DFT results

PW91 gives a freestanding sheet of AsSbSeTe2 (remark: doubtful) an electron affinity of 4.4 eV.